We ran LDA on Nb₃W₂V (P4/mmm) and found that its cell volume per atom is 16 Å³/atom.
When Pb4S6SeTe (R3m) is calculated with PET-OMat-S (machine-learned potential), the lowest optical phonon frequency at Γ (imaginary shown as negative) is 20.70 cm-1.